- monoclinic hafnia, Sn substituting for Hf, global-minimum configuration found for each charge state: HSE (remark: not checked against measurements) transition level ε(+1/0) measured from the VBM 0.18 eV, pressure derivative of the (+1/0) level position above the valence-band maximum -6 meV/GPa, pressure coefficient of the (+1/0) transition level relative to the conduction band, as depth below the CBM 6 meV/GPa
- beta-silicon nitride, H in an interstitial position, global-minimum configuration found for each charge state: r²SCAN (remark: not checked against measurements) transition level ε(+1/−1) measured from the VBM 2.67 eV, pressure derivative of the (+1/-1) level position above the valence-band maximum 7 meV/GPa, pressure coefficient of the (+1/-1) transition level relative to the conduction band, as depth below the CBM 7 meV/GPa
- Si2N2O in Cmc21, Zn on Si's site, net spin 1 μB at charge -1 and 0 μB at charge -2: r²SCAN (remark: this method missed its lab check) transition level ε(−1/−2) measured from the VBM 1.45 eV, transition level ε(−1/−2) measured down from the CBM 4.18 eV
- silicon-I, Sn at a substitutional site complexed with a native Si interstitial, spin magnetic moments of 0 and 1 μB in charge states +2 and +1, respectively: r²SCAN (remark: one charge is never the lowest (negative U); this method missed its lab check) transition level ε(+2/+1) measured from the VBM 0.46 eV, transition level ε(+2/+1) measured down from the CBM 0.31 eV
- O_i in a-Ga-Zn-O (Ga:Zn = 1:2), at a site where it rests at charge 0 as a peroxide ion, with O bonded to Zn at 1.97 Å, Ga at 2.21 Å, Zn at 2.24 Å, and O bonded to Zn at 1.93 Å, Zn at 2.00 Å: HSE (remark: a learned potential made the glass; not checked against measurements, and a related check on crystals missed; one site in one model; includes a lasting rearrangement of the glass) transition level ε(0/−2) measured from the VBM 1.61 eV
- alpha-quartz SiO2 in P3221, B on Si's site, net spin 1 μB at charge 0 and 0 μB at charge -1: r²SCAN (remark: this method missed its lab check) transition level ε(0/−1) measured from the VBM 1.08 eV, transition level ε(0/−1) measured down from the CBM 5.53 eV
- Se-vacancy defect in suspended monolayer SnSe with the puckered, black-phosphorus-like structure: r²SCAN+rVV10 (remark: one charge is never the lowest in HSE06 (negative U); an unsure charge correction; such values missed their lab check) transition level ε(−1/−2) measured from the VBM 0.97 eV, transition level ε(−1/−2) measured down from the CBM 0.42 eV, ε(-1/-2) − E_vac -3.68 eV
- Cr on Zr's site in free-standing monolayer 1T-ZrS2: rev-vdW-DF2 (remark: such values missed their lab check) transition level ε(+2/+1) measured from the VBM -0.23 eV, transition level ε(+2/+1) measured down from the CBM 1.37 eV, ε(+2/+1) − E_vac -6.83 eV, transition level ε(+1/−1) measured from the VBM -0.03 eV, transition level ε(+1/−1) measured down from the CBM 1.17 eV, ε(+1/-1) − E_vac -6.63 eV
- hexagonal gallium(III) nitride, B substituting for Ga complexed with a native N interstitial, global-minimum configuration found for each charge state: HSE (remark: not checked against measurements) transition level ε(0/−1) measured from the VBM 2.48 eV, pressure derivative of the (0/-1) level position above the valence-band maximum 3 meV/GPa, pressure coefficient of the (0/-1) transition level relative to the conduction band, as depth below the CBM 35 meV/GPa
- zinc-blende GeSi in F-43m, Ta on Ge's site: DD-RSH-CAM (remark: spin-orbit coupling matters here, and is left out; less sure for a partly filled d or f shell; a charge may not be stable) transition level ε(+1/0) measured from the VBM 0.11 eV, transition level ε(+1/0) measured down from the CBM 0.89 eV
- N on S's site beside a vacancy of S in the same plane in free-standing monolayer 2H-MoS2: r²SCAN+rVV10 (remark: such values missed their lab check) transition level ε(+1/0) measured from the VBM -0.10 eV, transition level ε(+1/0) measured down from the CBM 1.87 eV, ε(+1/0) − E_vac -6.26 eV, transition level ε(0/−1) measured from the VBM 0.82 eV, transition level ε(0/−1) measured down from the CBM 0.94 eV, ε(0/-1) − E_vac -5.34 eV
- Ge_P point defect in unsupported 1L black phosphorus: dielectric-dependent range-separated hybrid r²SCAN (remark: depends on the cell's size; a charge is only barely stable; such values missed their lab check) transition level ε(+1/0) measured from the VBM 0.04 eV, transition level ε(+1/0) measured down from the CBM 2.11 eV, ε(+1/0) − E_vac -5.72 eV
- an extra Pb atom in organosilicate glass (SiCOH) with two methyl groups to three Si, mean over cells' lowest sites: r²SCAN+rVV10 on r²SCAN geometries (remark: not checked against measurements; the glass is a bond-switching model) transition level ε(+2/+1) measured from the VBM 2.01 eV, transition level ε(+1/0) measured from the VBM 3.44 eV
- hexagonal lanthana, Er substituting for La: DD-RSH-CAM (remark: r2SCAN misplaces the host's 4f levels; the carriers may be the host's own; a charge may not be stable; the host's gap may be too wide) transition level ε(+2/0) measured from the VBM 1.76 eV, transition level ε(+2/0) measured down from the CBM 4.52 eV
- Co substituting for Se in free-standing monolayer 2H-WSe2: r²SCAN+rVV10+SOC (remark: such values missed their lab check) transition level ε(+1/0) measured from the VBM 0.01 eV, transition level ε(+1/0) measured down from the CBM 1.40 eV, ε(+1/0) − E_vac -5.08 eV, transition level ε(0/−1) measured from the VBM 1.28 eV, transition level ε(0/−1) measured down from the CBM 0.14 eV, ε(0/-1) − E_vac -3.81 eV
- β-gallium(III) oxide, N substituting for O, O site in a shell of 4 Ga, mean radius 2.01 Å, charge states 0 and -1 with net moments of 1 μB and 0 μB respectively, the 0 state being metastable: DD-r²SCAN transition level ε(0/−1) measured from the VBM 2.54 eV, transition level ε(0/−1) measured down from the CBM 3.00 eV [measured: Ga2O3 (β, C2/m): defect level above the valence band = 0.165 eV (film, for N, acceptor)]
- tetragonal rutile stannic oxide, N substituting for O, global-minimum configuration found for each charge state: r²SCAN (remark: not checked against measurements) transition level ε(0/−1) measured from the VBM 1.65 eV, pressure derivative of the (0/-1) level position above the valence-band maximum 4 meV/GPa, pressure coefficient of the (0/-1) transition level relative to the conduction band, as depth below the CBM 49 meV/GPa
- c-boron arsenide, Si in an interstitial position: G0W0@r²SCAN + r²SCAN relaxation energies (remark: a lower state may be missing; not converged with the cell's size; not checked against measurements) transition level ε(+2/0) measured from the VBM 1.06 eV, transition level ε(0/−1) measured from the VBM 1.57 eV
- interstitial Ga in amorphous Si3N4, cell average, taking the minimum-energy configuration from each cell: DD-PBE0 on r²SCAN geometries (remark: not checked against measurements; a learned potential made the glass; the guest binds to a flaw of the glass in some cells; charge or spin leaves the guest in some cells) transition level ε(+1/0) measured from the VBM 3.26 eV
- monoclinic zirconium dioxide in P2_1/c, Pt substituting for Zr, global-minimum configuration found for each charge state: DD-r²SCAN (remark: not checked against measurements) transition level ε(+1/0) measured from the VBM 1.21 eV, pressure derivative of the (+1/0) level position above the valence-band maximum -8 meV/GPa, pressure coefficient of the (+1/0) transition level relative to the conduction band, as depth below the CBM 10 meV/GPa
- 4H-SiC in P63mc, Y on C's site, on the 2a site with 4 Si neighbours at a mean 1.89 Å: DD-RSH-CAM (remark: a charge may not be stable; an unsure finite-size correction; this method missed its lab check) transition level ε(+5/+4) measured from the VBM 0.14 eV, transition level ε(+5/+4) measured down from the CBM 3.20 eV
- O on an inner site of N in free-standing monolayer MoSi2N4: r²SCAN+rVV10+SOC (remark: a shallow level, mostly set by the cell's size; depends on the cell's size; such values missed their lab check) transition level ε(+1/0) measured from the VBM 1.48 eV, transition level ε(+1/0) measured down from the CBM 0.42 eV, ε(+1/0) − E_vac -3.99 eV
- ZB indium(III) phosphide, Cu substituting for In, global-minimum configuration found for each charge state: DD-r²SCAN transition level ε(0/−1) measured from the VBM 0.30 eV, pressure derivative of the (0/-1) level position above the valence-band maximum -1 meV/GPa, pressure coefficient of the (0/-1) transition level relative to the conduction band, as depth below the CBM 89 meV/GPa [measured: InP (F-43m): defect level above the valence band = 0.06 eV (for Cu, acceptor)]
- F adatom on freestanding 1L β-arsenene: rev-vdW-DF2 (remark: such values missed their lab check) transition level ε(0/−1) measured from the VBM 0.86 eV, transition level ε(0/−1) measured down from the CBM 0.70 eV, ε(0/-1) − E_vac -4.63 eV
- an adatom of Mg on free-standing monolayer h-BN: dielectric-dependent range-separated hybrid r²SCAN (remark: such values missed their lab check) transition level ε(+1/0) measured from the VBM 2.53 eV, ε(+1/0) − E_vac -5.31 eV
- 2H-tungsten disulphide, P substituting for W: G0W0@r²SCAN + r²SCAN+rVV10 relaxation energies (remark: not converged with the cell's size; not checked against measurements) transition level ε(0/−1) measured from the VBM 0.43 eV
- adsorbed Se atom (Se_ad) on free-standing monolayer 1T-HfSe2: HSE (remark: the carrier is lower when delocalised; one charge is never the lowest in HSE06 (negative U); such values missed their lab check) transition level ε(+2/+1) measured from the VBM -0.15 eV, transition level ε(+2/+1) measured down from the CBM 1.51 eV, ε(+2/+1) − E_vac -6.29 eV, transition level ε(+1/0) measured from the VBM -0.37 eV, transition level ε(+1/0) measured down from the CBM 1.73 eV, ε(+1/0) − E_vac -6.51 eV
- indium gallium zinc oxide in R3m, Pt substituting for Ga: r²SCAN with HSE06 band edges (remark: spin-orbit coupling matters here, and is left out; less sure for a partly filled d or f shell; the host's gap may be too narrow) transition level ε(+1/0) measured from the VBM 1.13 eV, transition level ε(+1/0) measured down from the CBM 1.89 eV, transition level ε(0/−1) measured from the VBM 2.14 eV, transition level ε(0/−1) measured down from the CBM 0.88 eV
- an adatom of C on free-standing monolayer 1T-PtSe2: rev-vdW-DF2 (remark: the same atoms are lower as another defect; an unsure charge correction; such values missed their lab check) transition level ε(+2/+1) measured from the VBM -0.50 eV, transition level ε(+2/+1) measured down from the CBM 1.81 eV, ε(+2/+1) − E_vac -6.36 eV
- HfZrO4 in Cmmm, Ge on Zr's site: HSE (remark: the host's gap may be too narrow) transition level ε(0/−2) measured from the VBM 3.98 eV, transition level ε(0/−2) measured down from the CBM 1.34 eV
- zinc-blende boron phosphide in F-43m, Y substituting for B: G0W0@r²SCAN + r²SCAN relaxation energies (remark: not converged with the cell's size; less sure for a partly filled d or f shell; not checked against measurements) transition level ε(+2/+1) measured from the VBM 0.32 eV
- wurtzite beryllia, Ru substituting for Be: DD-RSH-CAM (remark: less sure for a partly filled d or f shell; the host's gap may be too wide) transition level ε(−3/−4) measured from the VBM 10.23 eV, transition level ε(−3/−4) measured down from the CBM 1.44 eV